Computed values

tetragonal Al2SbAs (space group P-4m2), Ru_Al, an ordered alloy; r²SCAN+rVV10 (remark: the spin is unsure); unpaired electron number in the q = +1 state: 0.0; unpaired electron number in the q = 0 state: 1; Ru local moment for q = 0 (PAW sphere): 0.59 μB
Aurivillius-phase strontium bismuth tantalate (space group Cmc21), Au_Bi; r²SCAN (remark: the spin is unsure); unpaired electron number in the q = +3 state: 1; unpaired electron number in the q = 0 state: 0.0; unpaired electron number in the q = -2 state: 0.0; Au local moment for q = +3 (PAW sphere): 0.05 μB
cubic dysprosia, B_i; r²SCAN (remark: the spin is unsure; a lower state may be missing); unpaired electron number in the q = -2 state: 1
rhombohedral LaAlO3 (space group R-3c), C on La's site; r²SCAN; unpaired electron number in the q = +1 state: 0.0; unpaired electron number in the q = -1 state: 0.0; unpaired electron number in the q = -2 state: 1; unpaired electron number in the q = -3 state: 0.0; C local moment for q = -2 (PAW sphere): 0.42 μB
ferroelectric lithium tantalate (space group R3c), Re_Ta; r²SCAN (remark: the spin is unsure); unpaired electron number in the q = +2 state: 0.0; unpaired electron number in the q = +1 state: 1; unpaired electron number in the q = 0 state: 2; unpaired electron number in the q = -1 state: 3; unpaired electron number in the q = -2 state: 2; unpaired electron number in the q = -4 state: 0.0
tetragonal ZnMgSe2 (space group P-4m2), Bi_Mg, an ordered alloy; r²SCAN+rVV10; unpaired electron number in the q = +1 state: 0.0; unpaired electron number in the q = 0 state: 1
ferroelectric LiNbO3 (space group R3c), Ba on Li's site; r²SCAN; unpaired electron number in the q = +1 state: 0.0; unpaired electron number in the q = 0 state: 1
tetragonal AlInP2 (space group P-4m2), Au_In; r²SCAN (remark: the spin is unsure); unpaired electron number in the q = +1 state: 1; unpaired electron number in the q = -1 state: 1; unpaired electron number in the q = -2 state: 0.0; Au local moment for q = +1 (PAW sphere): 0.14 μB; Au local moment for q = -1 (PAW sphere): 0.18 μB